Simulation summary

We ran BSE on r2SCAN on Na2Pb3S4 (C2/m) and found that its linear dichroism of the S K edge is 0.13 Mb and its depth of the S K edge's first peak under the conduction band by the Bethe-Salpeter equation is -0.9 eV. We ran r²SCAN on the (210) surface of Mn3Rh13 (Im-3m) and found that its surface energy is 2.6 J/m². We ran r²SCAN on LiPt₈P₂ (C2/m) and found that its magnetic moment is 0.0 μB per atom. When Sc₃AsS₂ (P3̄m1) (spin-orbit: if heavy) is calculated with r²SCAN, the logarithmic mean energy of the phonons that couple in r2SCAN, with any correction for spin-orbit coupling is 20.2 meV, the London penetration depth without defects in r2SCAN, with any correction for spin-orbit coupling is 48 nm, the coherence length without defects is 392 nm, the spread of the superconducting gap over the Fermi surface in r2SCAN, with any correction for spin-orbit coupling is 67 % and the product of λ and the phonons' mean square energy in r2SCAN, with any correction for spin-orbit coupling is 259 meV². When FeCo₄ (I4/m) (j: 1.3, double counting: fixed, bands: r2scan, kelvin: 600) is calculated with r2SCAN+DMFT at 600 K with J = 1.3 eV and a fixed double counting, the resistivity's change with a tenth of the assumed scattering rate is 8 %, the paramagnet's power factor at 600 K by DMFT is 0.3 μW/(cm K²) and the paramagnet's electronic thermal conductivity at 600 K by DMFT is 16.9 W/(m K). We ran r²SCAN on Ba2Ti3O8 (P4bm) and found that its electronic permittivity is 3.56, its lowest optical vibration at Γ is -42 cm⁻¹ and its highest vibration at Γ, with the longitudinal shift is 940 cm⁻¹. We ran r2SCAN+rVV10 on SnGeTe₃ (P3̄1m) and found that its magnetic moment is 0.0 μB per atom. We ran HSE06 on Ca₄GeO₆ (R3̄c) and found that its lattice thermal conductivity in its best direction at 300 K by the Boltzmann equation in HSE06 is 6.25 W/(m K).